compound	space group	system	functional	remark	result
GeSiC	Imm2	-	DFT-PBEsol	-	D(E) averaged from about 0.2 eV below to about 0.2 eV above E_F 0.112 states/eV per atom
PdNi2(10-10) slab	P-3m1	slab thickness = 4.6 Å	DFT-r2SCAN	-	D(E) averaged from about 0.2 eV below to about 0.2 eV above E_F 0.954 states/eV per atom; spin polarisation of the electronic states near the Fermi level -70.70 %; largest on-site spin moment 1.006 μB
ZrTiSi2	P21/m	-	DFT-PBEsol	-	D(E) averaged from about 0.2 eV below to about 0.2 eV above E_F 0.290 states/eV per atom
AgInSn(010) slab	Cm	slab thickness = 6.4 Å	DFT-PBEsol	doubtful	D(E) averaged from about 0.2 eV below to about 0.2 eV above E_F 0.360 states/eV per atom
MoO2	-	(100) film, thickness ≈ 9 Å, S substituted for the outermost O	DFT (LDA)	-	D(E) averaged from about 0.2 eV below to about 0.2 eV above E_F 0.732 states/eV per atom; spin polarisation of the electronic states near the Fermi level 2.98 %; largest on-site spin moment 0.950 μB
PdSi	P213	-	DFT-r2SCAN	-	D(E) averaged from about 0.2 eV below to about 0.2 eV above E_F 0.295 states/eV per atom
NiSb2(010) slab	Pnnm	slab thickness = 9.4 Å	DFT (LDA)	-	D(E) averaged from about 0.2 eV below to about 0.2 eV above E_F 0.534 states/eV per atom
PdNi	R-3m	-	DFT-PBEsol	-	D(E) averaged from about 0.2 eV below to about 0.2 eV above E_F 1.542 states/eV per atom; average Fermi velocity 3.009 10⁵ m/s; spin polarisation of the electronic states near the Fermi level -75.27 %; largest on-site spin moment 0.798 μB
NbS2	P63/mmc	-	WC	-	D(E) averaged from about 0.2 eV below to about 0.2 eV above E_F 0.849 states/eV per atom
monoclinic Cr3Te4(001) slab	-	slab thickness = 18.4 Å	DFT-PBE	-	D(E) averaged from about 0.2 eV below to about 0.2 eV above E_F 0.415 states/eV per atom; spin polarisation of the electronic states near the Fermi level 87.32 %; largest on-site spin moment 3.372 μB
FeCoB2(100) slab	Pmn21	slab thickness = 4.5 Å	DFT-PBEsol	-	D(E) averaged from about 0.2 eV below to about 0.2 eV above E_F 0.644 states/eV per atom; spin polarisation of the electronic states near the Fermi level -44.62 %; largest on-site spin moment 1.646 μB
PtGe2(010) slab	Pnnm	slab thickness = 15.5 Å	DFT (LDA)	-	D(E) averaged from about 0.2 eV below to about 0.2 eV above E_F 0.457 states/eV per atom
epsilon-FeSi-type NiSi(001) slab	-	slab thickness = 4.5 Å	DFT (LDA)	-	D(E) averaged from about 0.2 eV below to about 0.2 eV above E_F 0.392 states/eV per atom
rock-salt ScC	Fm-3m	(001) surface, 18.5 Å film	BLYP	-	D(E) averaged from about 0.2 eV below to about 0.2 eV above E_F 0.770 states/eV per atom
CaCuP	P63/mmc	-	DFT-PBE	doubtful	D(E) averaged from about 0.2 eV below to about 0.2 eV above E_F 0.073 states/eV per atom
IrCu2Al3(100) slab	Cmmm	slab thickness = 6.3 Å	DFT-PBE	-	D(E) averaged from about 0.2 eV below to about 0.2 eV above E_F 0.317 states/eV per atom
B2 AlRu(110) slab	Pm-3m	slab thickness = 6.4 Å	DFT-r2SCAN	-	D(E) averaged from about 0.2 eV below to about 0.2 eV above E_F 0.840 states/eV per atom
ZrMoN2(11-20) slab	P-6m2	slab thickness = 7.5 Å	DFT-PBEsol	-	D(E) averaged from about 0.2 eV below to about 0.2 eV above E_F 0.717 states/eV per atom
NiMn(10-10) slab	R-3m	slab thickness = 3.5 Å	DFT-PBE	doubtful	D(E) averaged from about 0.2 eV below to about 0.2 eV above E_F 2.194 states/eV per atom
HfPtSe3Te	Pm	sheet, 2 layers	rev-vdW-DF2	-	D(E) averaged from about 0.2 eV below to about 0.2 eV above E_F 0.272 states/eV per atom
Mg(0001) slab	R-3m	slab thickness = 20.8 Å	DFT-PBEsol	-	D(E) averaged from about 0.2 eV below to about 0.2 eV above E_F 0.423 states/eV per atom
TiRh(11-20) slab	P-6m2	slab thickness = 10.0 Å	DFT-PBEsol	-	D(E) averaged from about 0.2 eV below to about 0.2 eV above E_F 1.288 states/eV per atom
HfCoNiSi2(100) slab	I-4m2	slab thickness = 5.6 Å	vdW-DF-cx	-	D(E) averaged from about 0.2 eV below to about 0.2 eV above E_F 0.983 states/eV per atom; largest on-site spin moment 0.001 μB
white tin (Sn)	-	(100) surface plane, slab thickness = 14.8 Å	DFT-PBE	-	D(E) averaged from about 0.2 eV below to about 0.2 eV above E_F 0.578 states/eV per atom